* V3Tc2F15 [R32]: r2SCAN+U V/N 15.3 Å^3/atom
* Mg2TcO4 [C2/c]: DFT-r2SCAN crystal density 4.66 g/cm3, signed distance to the hull of all other phases (positive above) 57 meV/atom, cohesive energy Ec 5.37 eV/atom
* KTiI3 [Cmcm]: DFT-PBE crystal density 3.99 g/cm3, signed distance to the hull of all other phases (positive above) 69 meV/atom, cohesive energy Ec 2.98 eV/atom
* α-titanium nitride bromide [Pmmn]: G0W0 with the Wannier-Mott model (from r2SCAN) (remark: with the Wannier-Mott model standing in for that equation) calculated optical energy gap from BSE on top of G0W0 1.45 eV
* K4LiIO6 [C2/m]: DFT-PBE calculated minimum direct band gap 2.19 eV
* Li8N2Se [I41md]: the RPA on formation and cohesion (on PBE's orbitals) RPA cohesive energy 2.86 eV/atom, formation energy E_f at the RPA level -0.71 eV/atom
* Ca2CrOsO6 [P21/m]: r2SCAN+U V/N 11.2 Å^3/atom
* Tl2CdSnSe4 [I-42m]: HSEsol E_f -0.51 eV/atom
* KLuF4 (potassium lutetium tetrafluoride) [Pmn21]: DFT-r2SCAN crystal density 5.81 g/cm3, cohesive energy Ec 5.37 eV/atom [expt.: KLuF4 (phase not stated): density 5.2 g/cm³]
* beta-tridymite-type beryllium fluoride: DFT-r2SCAN crystal density 1.73 g/cm3, signed distance to the hull of all other phases (positive above) 22 meV/atom, cohesive energy Ec 5.33 eV/atom [expt.: BeF2 (amorphous, vitreous): density 2 g/cm³; BeF2 (cristobalite): cohesive energy 4.94 eV per atom]
* MnCrO4 (manganese chromate) [Cmmm]: r2SCAN+U incompressibility 240 GPa
* LiThON [R-3m]: an optimally tuned hybrid with spin-orbit coupling calculated energy band gap 4.48 eV